Simulation summary

| Compound | Symmetry | Functional | Result |
|---|---|---|---|
| Gd₂B₃C₂ | Cmmm, no. 65 | HISS | magnetic moment 2.06 μB/atom |
| wurtzite-derived Zn2SbN3 | Cmc21 | HSE06 hybrid DFT | hole mass (harmonic mean over directions) 0.371 m_e |